First-principles data

GeSi2N4 in Pm, No. 6 was studied in r2SCAN, where its effective mass of electrons equals 0.40 m_e.
GeSiS4 in I-4, No. 82 was studied in PBE, where its effective mass of electrons equals 1.06 m_e.
Within r²SCAN+D3(BJ), GaAl3P2As2 in P3m1, No. 156 is found to have an effective mass of electrons of 0.31 m_e.
MgLaLuO4 in I4mm, No. 107 was studied in SCAN, where its effective mass of electrons equals 0.55 m_e.
Within RPBE, AlLuO3 in P-3m1, No. 164 is found to have an effective mass of electrons of 0.38 m_e.
ZrGeO4 in Pmn2_1, No. 31 (biaxially strained by -1.5% in the (100) plane) was studied in revPBE, where its effective mass of electrons equals 0.43 m_e.
high tridymite (SiO2) was studied in PBEsol, where its effective mass of electrons equals 0.59 m_e. As measured, SiO2 (amorphous) has an electron mass of 0.5 m_e (film, tunnelling effective mass, thermally grown thin oxide, Fowler-Nordheim tunnelling).
cubic BaTiO3 in Pm-3m (+2.25% shear strain between [001] and [110]) was studied in vdW-DF-cx, where its effective mass of electrons equals 0.56 m_e. In experiments on BaTiO3 (P4mm), the electron mass is 6.5 m_e (n-type).